r2SCAN run on ordered GaAs₀.₇₅Sb₀.₂₅ [R3m] finished: volume per atom = 24 Å^3/atom
MACE-MPA-0 (machine-learned potential) run on CrAu₄ [I4/m], uniaxial [100] strain of -1% finished: volume per atom = 18 Å^3/atom